Calculated properties

We ran SOGGA11 on tetragonal gallium mononitride in P42/mnm, #136 and found that its calculated maximum bandgap in the neighbourhood of the Fermi energy is 2.084 eV and its calculated occupied-unoccupied gap is 2.084 eV. In the lab, GaN (hexagonal) shows a band gap of 3.4 eV (298 K, direct, approximate).
When orthorhombic FeIr2Rh in Pmm2, #25 is calculated with MACE-MPA-0 (machine-learned potential) (remark: not the ground state), the ΔHf is 0.0 eV/atom.
We ran DFT (PBEsol) on the (101) surface plane of tetragonal Sc3PdNi2 in P4/mmm, #123 (12.0 Å slab) and found that its DOS near EF (about ±0.2 eV) is 0.741 states/eV per atom.
When the (10-10) surface plane of hexagonal Hf6PdGa2 in P-62m, #189 (20.2 Å slab) is calculated with mBEEF (remark: doubtful: it includes the strain energy of another functional's geometry), the surface formation energy is 2.1 J/m².
When substitutional P on the O site (site 2 of 4) in monoclinic CaYO4 in Cm, #8 (x_P = 25%) is calculated with HSE06 hybrid DFT, the DOS near EF (about ±0.4 eV) is 0.115 states/eV per atom.
We ran DFT (PBEsol) on substitutional In on the Ga site (site 3 of 7) in monoclinic Ga7P5Sb2 in Cm, #8 (1 in every 21 substituted) and found that its energy of substitution is 0.2 eV.
We ran SevenNet-l3i5 (machine-learned potential) on substitutional Si on the As site (site 1 of 3) in orthorhombic La2RhCo3As4 in C222, #21 (1 in every 12 substituted) and found that its energy of substitution is 0.0 eV.
When neutral interstitial He in monoclinic TlAu3O6 in C2/m, #12 (30-atom cell, μi = μi(pure element)) is calculated with rVV10, the E_f is 0.5 eV.
We ran HSE06 hybrid DFT on neutral N on the Ga site (site 1 of 3) in monoclinic Ga3Al3NAs5 in Pm, #6 (24-atom host supercell) and found that its DOS near EF (about ±0.4 eV) is 0.055 states/eV per atom.
We ran HSEsol on substitutional N on the C site in tetragonal Ni6Zn2C in P4/mmm, #123 (1 in every 4 substituted) and found that its DOS near EF (about ±0.4 eV) is 0.271 states/eV per atom.
When the (110) surface of Hf4RhIn in P4/mmm (4.6 Å film) is calculated with DFT (PBEsol), the surface formation energy is 1.8 J/m².
We ran r2SCAN-L on hexagonal Y2PdAs2 in P63mc, #186 and found that its DOS near EF (about ±0.4 eV) is 0.211 states/eV per atom.
We ran r2SCAN+SOC on substitutional Ca on the Mg site in tetragonal MgSc3Ir2 in P4/mmm, #123 (1 in every 4 substituted) and found that its energy of substitution is 0.7 eV.
We ran rVV10 on the (11-20) surface plane of trigonal Mg2B in P-3m1, #164 (7.8 Å slab) (remark: doubtful: it includes the strain energy of another functional's geometry) and found that its surface formation energy is 1.2 J/m².
We ran MS0 on substitutional Ta on the W site in trigonal tungsten monohydride in P-3m1, #164 (1 in every 18 substituted) and found that its DOS near EF (about ±0.4 eV) is 0.382 states/eV per atom.
When a neutral Ga-on-As antisite in chalcopyrite GaAlAs2 in I-42d (40-atom cell) is calculated with r2SCAN+D4, the calculated maximum bandgap in the neighbourhood of the Fermi energy is 0.761 eV and the calculated occupied-unoccupied gap is 0.057 eV.
When the (100) surface plane of tetragonal NbNiAl2 in I-4m2, #119 (3.8 Å slab) is calculated with r2SCAN meta-GGA, the WF is 4.0 eV.
When the (010) surface of Sn5BiSe6 in C2/m (12.4 Å film) is calculated with DFT-LDA, the WF is 4.0 eV.
When a neutral Cu vacancy (next to 4 Ag and 8 Cu) in tetragonal IrAgCu6 in P4/mmm, #123 (32-atom host supercell) is calculated with DFT (PBEsol), the DOS near EF (about ±0.4 eV) is 0.643 states/eV per atom.
We ran r2SCAN meta-GGA on tetragonal In4PAs2Sb in P-4m2, #115 and found that its cell parameter a is 4.368 Å and its c lattice constant is 12.30 Å.
We ran r2SCAN meta-GGA on a neutral O vacancy (site 2 of 2) in SrNb5O8 in P4/m (28-atom cell) and found that its average nearest-neighbor outward relaxation at the defect site is -0.005 Å and its largest displacement magnitude among host-lattice atoms is 0.088 Å.
When the (101) surface plane of tetragonal lithium hexafluorogermanate in P42/mnm, #136 (8.1 Å slab) is calculated with rev-vdW-DF2 (remark: doubtful: it includes the strain energy of another functional's geometry), the surface formation energy is 0.4 J/m².
When a slab cut parallel to the (10-10) plane of BaRh2In (~12 Å thick, indexed on the ordered crystal's axes) is calculated with DFT-LDA, the WF is 2.8 eV.
We ran DFT (PBEsol) on monoclinic Cu3Ga3Se2Te4 in Cc, #9 and found that its calculated occupied-unoccupied gap is 0.120 eV.